ZrInAl2 (#119), neutral In antisite on the Zr site, 36-atom cell, from the pure elements
functional: PET-OMat-S (machine-learned potential)
E_form: 3.03 eV

Zr3V2C5 (#12)
functional: EV93
density of states within about 0.4 eV of the Fermi energy: 0.413 states/eV per atom

MgNi2 (#227), Ag at the Ni position, 1 in 16
functional: TM
remark: doubtful: it includes the strain energy of another functional's geometry
substitution energy: 0.80 eV

CrMnAl2 (110) surface (#99), 8.2 Å film
functional: vdW-DF
density of states within about 0.2 eV of the Fermi energy: 0.543 states/eV per atom